Within ωB97M-V//r²SCAN+rVV10, the reaction Al* + F* + HCl(g) → AlCl* + HF(g) at a top Al atom (originally bonded to 2 O and 2 F) on a-Al2O3 surface, F surface density 7.2 nm⁻² (in-plane supercell area: 1.11 nm2) (remark: not checked against measurements; one patch of a glass that a learned potential made; the surface is metastable, as it has a lower form) is found to have a reaction energy for uptake of the ligand of 0.21 eV.

The reaction Zr* + F* + Al(CH3)3(g) → Zr(CH3)* + AlF(CH3)2(g) at the added Zr atom (originally bonded to 6 F) on β-ZrF4(100) with one extra ZrF4 unit (in-plane supercell area: 1.54 nm2) was studied in ωB97M-V//r²SCAN+rVV10 (remark: not checked against measurements), where its reaction energy for uptake of the ligand equals 0.27 eV.

Within RPBE//r²SCAN+rVV10, the reaction Al(NMe2)* + F* + Ga(NMe2)3(g) → Al(NMe2)2* + GaF(NMe2)2(g) at a top Al atom (originally bonded to 5 F) on amorphous AlF3 (a-AlF3) (in-plane supercell area: 1.39 nm2) (remark: not checked against measurements; one site of one small amorphous model) is found to have a reaction energy for uptake of the ligand of 0.53 eV.

Within RPBE//r²SCAN+rVV10, the reaction HfBr* + F* + SiBr4(g) → HfBr2* + SiFBr3(g) at a top Hf atom (originally bonded to 5 F and 1 O) on a-HfO2 surface, F surface density 6.7 nm⁻² (in-plane supercell area: 1.19 nm2) (remark: not checked against measurements; a state may be metastable; one patch of a glass that a learned potential made; the surface is metastable, as it has a lower form) is found to have a reaction energy for uptake of the ligand of 0.02 eV.